DFT results

GGA-PBEsol predicts that FeNiB2(010) surface (No. 38) (film thickness 7.1 Å) has a workfunction of 4.82 eV.
GGA-PBEsol gives a film, in (11-20) orientation, of MoP (roughly 10 Å in thickness, outermost P sites occupied by C) a workfunction of 4.16 eV.
HSE predicts that the (010) surface of TiRuO4 (Cmmm) (9.9 Å film) (remark: doubtful: this k-mesh is coarse for a metal) has a workfunction of 5.99 eV.
r2SCAN+SOC gives AuCuSb(010) surface (No. 25) (film thickness 6.3 Å) a workfunction of 4.75 eV.
r²SCAN gives FeB-type TiSi(010) surface (film thickness 7.2 Å) a workfunction of 3.96 eV.
DFT-LDA predicts that TiTaGe2Si2(110) surface (No. 22) (film thickness 8.4 Å) has a workfunction of 4.44 eV.
DFT-LDA predicts that a film, in (100) orientation, of CoNiSi4 (thickness ≈ 8 Å, indexed as {110} in the underlying cubic cell) has a workfunction of 5.16 eV.
GGA-PBE gives L12 Fe3Pt(111) surface (film thickness 8.6 Å) a workfunction of 4.81 eV.
GGA-PBE predicts that a film, in (111) orientation, of Zr3Al (roughly 8 Å in thickness, outermost Al sites occupied by Cd) has a workfunction of 4.03 eV.
DFT-LDA predicts that Pt2AgZn(110) surface (No. 123) (film thickness 8.1 Å) has a workfunction of 5.24 eV.
PBE+rVV10L predicts that NbNiSi(110) surface (No. 216) (film thickness 9.8 Å) has a workfunction of 4.64 eV.
DFT-LDA gives a sheet of NbWS4 (Cm) (2 layers) a workfunction of 6.24 eV.
GGA-PBEsol gives the (11-20) surface of TiNbC2 (R-3m) (6.2 Å film) a workfunction of 3.97 eV.
revPBE gives Co2ZrSi2(100) surface (No. 139) (film thickness 5.6 Å) a workfunction of 4.13 eV.
r2SCAN+SOC gives the (110) surface of ThSi2 (I41/amd) (7.2 Å film) a workfunction of 3.75 eV.
GGA-PBEsol predicts that the (0001) surface of Fe2Mn (P-3m1) (6.0 Å film) (remark: not the ground state; doubtful) has a workfunction of 5.08 eV.